Formula	Space group	Case	Method	Result
SrMgLa2O5	Immm	-	PBEsol	K_0 114 GPa
Ca2PtNi3	R-3m	-	r²SCAN+rVV10	computed band gap 0.0 eV
SnPt3Te8	P-3m1	under biaxial strain of -1% in the (0001) plane	r²SCAN+D3(BJ)	density of states within about 0.4 eV of the Fermi energy 0.363 states/eV per atom; strain energy per atom 2.416 meV/atom; ⟨σ_∥⟩ (tension positive) -1.505 GPa
TaPtGe	Pnma	-	PBEsol	density of states within about 0.4 eV of the Fermi energy 0.549 states/eV per atom; G_Hill 40.27 GPa; VRH-averaged elastic modulus E 113.7 GPa; Hill-averaged Poisson ratio 0.411; longitudinal acoustic velocity (polycrystalline average) 4.115 km/s; v_t (polycrystal) 1.595 km/s